Compound & Space group & Functional & Energy of mixing from Nb2AlMo and Nb2TaMo in the Fm-3m structure [meV/atom] \\
\hline
Nb4TaAlMo2 & No. 123 & RPA@r2SCAN & -20.48 \\